Within r²SCAN+rVV10, Co(0001) on Si-ended RuSi(111) (caesium chloride structure) is found to have a spacing of 1.74 Å.
the Sn-terminated orthorhombic perovskite-type CaSnO₃(010)–Cu₃Au(111) interface was studied in r²SCAN+rVV10, where its spacing equals 1.92 Å.
Within r²SCAN+rVV10, the lithium niobate-type LiTaO₃(112̄0)–Sb(0001) interface is found to have a spacing of 2.49 Å.